Compound  Symmetry  System  Functional  Remark  Result
Li$_2$HfF$_6$  P$\bar{3}$1m, No. 162  -  PET-OMAD-S (machine-learned potential)  -  shear modulus (Hill average) 37.47 GPa; Young's modulus (Hill average) 92.94 GPa; elastic constant C11 99.59 GPa; elastic constant C12 29.70 GPa; elastic constant C13 41.51 GPa; elastic constant C33 116.5 GPa
InGa7Te3Se5  P3m1  -  PET-OMat-S+D3(BJ) (machine-learned potential)  -  lowest optical phonon at the zone centre (negative if imaginary) 12.52 cm⁻¹
In$_8$Al$_2$P$_8$BiSb  Pm, No. 6  -  PET-MAD-S 1.6 (machine-learned potential)  without LO-TO splitting  highest zone-center phonon 418 cm⁻¹
tetragonal BaCu$_2$S$_2$  -  -1.5% uniaxial deformation along [110]  DFT (r2SCAN)  doubtful: the differences between the cells may be largely numerical noise or rounding; without LO-TO splitting  highest zone-center phonon 298 cm⁻¹
Ru$_6$Ag$_6$CuNi$_3$  Fmm2, No. 42  -  DFT (r2SCAN)  -  density of states within about 0.4 eV of the Fermi level 0.971 states/eV per atom
Hg$_2$Zn$_5$S$_5$Se$_2$  R3m, No. 160  -  SG4  -  hole mass (harmonic mean over directions) 0.303 m_e
InVO4  I41/a  -  DD-RSH-CAM  -  calculated band gap 4.1 eV
TiMo$_4$  I4/m, No. 87  -  DFT-LDA  -  volume 15 Å³ per atom